First-principles data

At the DFT (LDA) level, anatase TiO2:Lu,Ta (1 Lu and 1 Ta at Ti sites, 16-formula-unit cell) (lowest-energy configuration located, no residual stress, space group Pm, ideal anatase a ≤ b, single domain, 0 K, constant-strain (clamped) conditions) (remark: the same calculation in r2SCAN+rVV10 missed its lab check) shows an isotropic average of the static dielectric tensor of 91.2, a total (electronic + ionic) dielectric constant along a of 183, a static dielectric tensor component ε_bb of 66.1 and a static dielectric constant along c of 24.3.
At the DFT (LDA) level, perovskite-type CaTiO3 in which 1 Ca are replaced by Bi and 1 Ca by K, per 8 formula units (lowest-energy config. found, stress = 0, SG Pm, pseudocubic a ≤ b ≤ c, single domain, 0 K, const. strain) (remark: the same calculation in r2SCAN+rVV10 missed its lab check; the perovskite cell's tilts and polarity may come from its cation order; functionals disagree over twofold along one direction; functionals give different space groups; the cell is polar, so this may be a frozen ferroelectric's response; r2SCAN+rVV10 overestimates undoped CaTiO3's permittivity) shows an isotropic average of the static dielectric tensor of 104, a total (electronic + ionic) dielectric constant along a of 135, a static dielectric tensor component ε_bb of 138 and a static dielectric constant along c of 38.2.
At the DFT (r2SCAN) level, polar orthorhombic HfO2 (space group Pca2_1) with 3.12% of the cations replaced by Sr and 6.25% by Nb (0 GPa, Hf29Nb2SrO64 quasirandom supercell, single configuration) shows a direction-averaged clamped-strain static permittivity of 23.2, a static dielectric constant along the long a axis at fixed strain of 20.5, a static dielectric constant along b at fixed strain of 25.7 and a polar-axis (c) static dielectric constant, strain-clamped of 23.5.